Calculations on gas-phase ligand exchange between RhH2F4 and AlH3 to form RhH3F3 and AlH2F with ωB97X-D3(BJ) (remark: a species has a lower, rearranged form) yield an interatomic distance R(Rh-H) of the newly created bond in the first product of 1.56 Å, a MBO(Rh–H) for the new bond in the first product of 0.78 and a Rh Hirshfeld charge (first product) of 0.69 e.
Calculations on the gas-phase proton-transfer reaction RhH(CO)4 + HBr → RhBr(CO)4 + H2 with ωB97X-D3(BJ) yield a length of the reacting Rh–H bond in the first reactant of 1.58 Å, a Mayer bond order (MBO) of the reactive Rh–H bond in the first reactant of 0.78, an atomic charge of Rh in the first reactant from Hirshfeld population analysis of 0.16 e, a reacting H-Br bond distance in reactant 2 of 1.42 Å and a Mayer's bond order for the reacting hydrogen-bromine bond in the second-listed reactant of 0.99.